BSb in F-43m, #216
functional: HSE
theoretical electronic band gap: 1.31 eV